compound & system & theory & remark & log10(k$_{1}$/s⁻¹), forward step, T = 200 °C & log10(k$_{1}$/s⁻¹), forward step, T = 300 °C & log10(k$_{1}$/s⁻¹), forward step, T = 400 °C \\
\hline
reaction Ir(MeCp)(chd)* → Ir(cyclo[C(CH2)CHCHCHCH])(chd)* + H* on Ir(211) precovered with 1.6 (MeCp) per nm² & 1.82 nm² cell, chd: 1,3-cyclohexadiene & harmonic transition-state theory on rev-vdW-DF2 & this method missed its lab check on clean surfaces' barriers; an adsorbate's ring lies on the surface, and has nearly left its metal; may be too fast, as any rise to the separated fragments isn't counted & 5.1 & 6.7 & 7.8 \\